r²SCAN+rVV10 run on cubic rocksalt (B1) Al₀.₆₇Sc₀.₃₃N with 8.33% indium substitution on the cation sublattice, fully relaxed, single Al₂₈Sc₁₆In₄N₄₈ SQS finished: effective coordination of N atoms = 5.7, average bond length of N = 2.117 angstrom
r²SCAN+rVV10 run on antipolar orthorhombic Hf₀.₅Zr₀.₅O₂ (space group Pbca) in which niobium substitutes for 6.25% of the cations and nitrogen for 3.12% of the anions, fully relaxed, single Hf₁₅Zr₁₅Nb₂O₆₂N₂ SQS finished: effective coordination of N atoms = 3.8, average bond length of N = 2.107 angstrom, effective coordination of O atoms = 3.4, average bond length of O = 2.136 angstrom
r²SCAN+rVV10 run on Zr-doped zinc-blende Al₀.₇₅Sc₀.₂₅N (12.5% of cation sites) with 4.17% compensating cation vacancies, fully relaxed, single Al₂₈Sc₁₂Zr₆N₄₈ SQS finished: effective coordination of N atoms = 3.7, average bond length of N = 1.961 angstrom
r²SCAN+rVV10 run on rock-salt AlN co-doped with 12.5 at.% Mg and 12.5 at.% Hf (cation basis), fully relaxed, single Al₃₆Mg₆Hf₆N₄₈ SQS finished: effective coordination of N atoms = 5.8, average bond length of N = 2.068 angstrom
r²SCAN+rVV10 run on wurtzite AlN with Mg on 4.17% of the cation sites and Hf on 4.17% of the cation sites, stress-free, one quasi-random Al44Mg2Hf2N48 cell finished: effective coordination of N atoms = 3.9, average bond length of N = 1.901 angstrom
r²SCAN+rVV10 run on Mg-Ta co-doped wurtzite GaN with 8.33% Mg and 4.17% Ta on the cation sites, fully relaxed, single Ga₄₂Mg₄Ta₂N₄₈ SQS finished: effective coordination of N atoms = 4.0, average bond length of N = 1.954 angstrom
r²SCAN+rVV10 run on ZB Al₀.₈₃Sc₀.₁₇N containing 2.08% yttrium (cation basis), fully relaxed, single Al₃₉Sc₈YN₄₈ SQS finished: effective coordination of N atoms = 3.9, average bond length of N = 1.924 angstrom
r²SCAN+rVV10 run on Ge-doped zinc-blende Al₀.₇₅Sc₀.₂₅N (12.5% of cation sites) with 4.17% compensating cation vacancies, fully relaxed, single Al₂₈Sc₁₂Ge₆N₄₈ SQS finished: effective coordination of N atoms = 3.6, average bond length of N = 1.924 angstrom